Simulation summary

wurtzite ZnO (P6₃mc, No. 186), Sn-for-Zn substitution (Sn_Zn), charge +1, spin 1/2, about C3v symmetry, nucleus: Zn with 4 O at 1.94 to 2.05 Å, 3.29 Å from the atom with the most spin, mean of 3 alike
functional: PBEsol on HSE06 geometries
remark: probably depends on the cell's size; the isotropic part lacks core polarization
⁶⁷Zn isotropic hyperfine interaction A_iso: 13.1 MHz
⁶⁷Zn dipolar hyperfine coupling T (A∥ = a_iso + 2T): 0.20 MHz